Calculated properties

Crystal & Space group & System & Functional & Remark & Electron effective mass m* [m_0] & observed \\
\hline
orthorhombic C$_{10}$H$_{6}$As$_{4}$Se$_{4}$ & Fmmm & - & HSE06+D3(BJ) & - & 0.39 & - \\
triclinic C$_{3}$H$_{6}$N$_{10}$O$_{3}$ & P1 & at 6 GPa & PBEsol+D3(BJ) & doubtful & 4.65 & - \\
BeCdHgS3 & Cm & - & DFT (r2SCAN) & - & 0.19 & - \\
Ba3SSe2 & Immm & +3% shear strain between [001] and [100] & DFT (r2SCAN) & doubtful & 0.43 & - \\
rhombohedral CBrAs & R3m & - & MS-B86bl & doubtful & 1.44 & - \\
Rb2TeCl4Br2 & I4/mmm & - & DFT (PBEsol) & - & 0.47 & - \\
cubic SnS$_{2}$ & Fd-3m & at 3 GPa & GLLB-SC & - & 0.41 & - \\
tetragonal P$_{3}$Cl$_{14}$Br & I4/m & under uniaxial strain of -1% in the [110] direction & DFT (PBEsol) & - & 0.56 & - \\
CsBe4As3 & P4/mmm & - & BEEF-vdW & - & 0.39 & - \\
ReO3-type WO$_{3}$ & - & - & DFT (PBEsol) & doubtful & 0.23 & WO3 (P21/c): electron mass = 0.9 m_e (298 K, approximate value) \\
rhombohedral Be$_{2}$Zn$_{3}$S$_{3}$Te$_{2}$ & R3m & shear strain of +5.4% between the [0001] and [1-100] directions & hybrid DFT (HSE06) & - & 0.23 & - \\
trigonal Li$_{2}$SrSe$_{2}$ & P-3m1 & - & DFT (PBEsol) & - & 0.61 & - \\
triclinic Sr$_{8}$Sn$_{3}$GeP$_{8}$ & P1 & cell parameters taken from Ba$_{8}$Sn$_{3}$GeP$_{8}$ & DFT (r2SCAN) & doubtful & 0.55 & - \\
post-aragonite CaCO3 & Pmmn & at 6 GPa & DFT (r2SCAN) & doubtful & 1.81 & - \\
CaSeO4 & I41/a & - & DFT (r2SCAN) & - & 0.55 & - \\
α′-Ga$_{2}$S$_{3}$ & Cc & shear strain of +2.25% between the [001] and [010] directions & DFT (r2SCAN) & - & 0.28 & - \\
tetragonal Mg$_{4}$S$_{2}$SeTe & P-4m2 & - & DFT (PBEsol) & - & 0.24 & - \\
tetragonal ScTaN$_{2}$O & P4mm & at 10 GPa & DFT (r2SCAN) & - & 0.30 & - \\
tetragonal RbMg$_{4}$Sb$_{3}$ & P4/mmm & under uniaxial strain of -0.5% in the [001] direction & r²SCAN+D4 & - & 0.37 & - \\
GeTiO3 & P4mm & at 8 GPa & HSEsol & - & 0.36 & - \\
monoclinic C$_{2}$H$_{6}$O$_{6}$ & P2$_{1}$/c & at 1.5 GPa & optPBE-vdW & - & 4.06 & - \\
PbCuF4 & C2/m & - & optPBE-vdW & doubtful & 2.13 & - \\
Mg4SSe2Te & Pmm2 & at 2 GPa & mBJ & - & 0.32 & - \\
triclinic C$_{12}$H$_{12}$N$_{2}$Te$_{2}$ & P-1 & at 2 GPa & r²SCAN+D3(BJ) & - & 0.94 & - \\
triclinic C$_{14}$H$_{14}$Cl$_{2}$N$_{2}$OZn & P-1 & at 2 GPa & rVV10 & doubtful: the cell isn't fully relaxed & 6.29 & - \\
monoclinic SrCF & C2/m & -4.5% isotropic strain within the (001) plane & GLLB-SC & - & 1.02 & - \\
cubic NaAg$_{3}$HfTe$_{4}$ & P-43m & under uniaxial strain of +0.8% in the [001] direction & DFT (PBEsol) & - & 0.58 & - \\
rhombohedral CaIn$_{2}$SrCl$_{6}$ & R3 & - & MS2 & - & 0.83 & - \\
monoclinic C$_{2}$H$_{3}$AuClN & P2$_{1}$/m & at 0.5 GPa & rVV10 & - & 1.03 & - \\
triclinic C$_{4}$H$_{4}$TlI$_{3}$N$_{2}$ & P-1 & at 2 GPa & HSE06+D3(BJ) & doubtful & 1.11 & - \\
trigonal MgNb$_{2}$O$_{6}$ & P-31m & - & DFT (PBEsol) & - & 1.73 & - \\
rhombohedral Ga$_{4}$B$_{3}$P$_{7}$ & R3 & - & MVS & - & 0.32 & - \\